{"formula": "interstitial O in amorphous InGaZnO₄ (cooling rate of 270 × 10¹² K/s)", "case": "at a site where it rests at charge 0 as a peroxide ion, with O bonded to Ga at 1.84 Å, Zn at 2.01 Å, and O bonded to In at 2.13 Å", "xc": "DD-PBE0", "remark": "a learned potential made the glass; not checked against measurements, and a related check on crystals missed; a single hole may be bound too weakly; one site in one model; a lower form of another sort isn't counted", "double acceptor level (2-/-) below E_c [eV]": 1.95, "double acceptor level (2-/-) above E_v [eV]": 1.34}